Calculated properties

r²SCAN gives PdAu4Cu3Sn4 (space group C2/m) (-3.6% uniaxial strain along [001]) a calculated band gap of 0.00 eV.
optB88-vdW predicts that Sn2In2Au (space group #107) (remark: doubtful: it includes the strain energy of another functional's geometry) has an energy of formation of 0.00 eV/atom.
GGA-PBE gives Li6CS (space group #187) (biaxial ε∥ = +3%, (0001) plane) a density of states within about 0.2 eV of the Fermi level of 0.096 states/eV per atom, an energy relative to the unstrained cell of 7.020 meV/atom and a mean in-plane stress, positive in tension of 3.008 GPa.
rev-vdW-DF2 predicts that ordered AlSe0.75S0.25 (space group #8) has an energy of formation of -0.80 eV/atom.
GGA-PBE predicts that Ni6PtFe (space group #225) (biaxial ε∥ = -2%, (111) plane) has a density of states within about 0.2 eV of the Fermi level of 1.152 states/eV per atom, a spin polarisation near the Fermi level of -69.14 %, a largest spin moment on one atom of 3.044 μB, an energy relative to the unstrained cell of 13.12 meV/atom and a mean in-plane stress, positive in tension of -9.427 GPa.
GGA-PBE predicts that ordered MgS0.5Se0.5 (space group #160) (remark: doubtful) has a lowest optical phonon at the zone centre (negative if imaginary) of 70.01 cm⁻¹.
PET-OMAD-S (machine-learned potential) predicts that NbTa5C6 (space group P-3m1) (remark: without LO-TO splitting) has a top optical phonon of 695 cm-1.
Experimentally, Si3N4 (β, P63/m) at ambient pressure has a = 7.61, c = 2.92 Å and a density of 3.1 g/cm³ (ceramic, hot-pressed). GGA-PBEsol gives beta-silicon nitride (at a pressure of 7.5 GPa) a lattice constant a of 7.550 Å, a lattice constant c of 2.886 Å, a density of 3.270 g/cm³, a mean distance to the nearest neighbour of 1.720 Å, a shortest distance from N to its first shell of neighbours of 1.718 Å and a longest distance from N to its first shell of neighbours of 1.726 Å.